Computed values

gas-phase fragmentation of the rearranged SiH3O⁺ cation to H⁺ and neutral Si(O)H2, parent molecule: siloxy radical by ωB97M-V//ωB97X-D3(BJ) (remark: not checked against measurements) -> E_diss at 0 K 8.60 eV
surface dissociation step CNH* + * → CN* + H* on Al/Co-terminated CoAl(110) by RPBE//rev-vdW-DF2 (remark: not checked against measurements) -> reaction energy at infinite separation of the adsorbed species -0.39 eV
hydrogen-free a-SiOC containing 9 at.% carbon (Si42C10O64 cell), one CO molecule, at one cell's lowest site, centred 3.15 Å from the nearest atom of the undisturbed glass, closest contact C to O 2.96 Å by r2SCAN on r2SCAN+rVV10 geometries (remark: not checked against measurements; the glass is a bond-switching model; for the intact gas, which may also react with the glass) -> incorporation energy relative to the isolated gas species (negative if bound) -0.10 eV
Ga-Zn-O in the amorphous phase (Ga:Zn at. ratio 1:1), Zn atom (bonded to 4 O; 3.61 Å from the defect) at interstitial H (charge -1; as a hydroxyl; nearest metals Zn at 2.3 Å, Ga at 2.3 Å, Ga at 2.5 Å, Ga at 3.2 Å and Zn at 3.3 Å) by LAK on r2SCAN geometries (remark: such values missed their lab check; a learned potential made the glass; it may ionize in a larger cell; metals trap two of the electrons, and in HSE06 such forms are almost never as stable as charge +1; includes a lasting rearrangement of the glass; the sign means little, as η is near 1) -> QCC C_Q for Zn-67 -39.4 MHz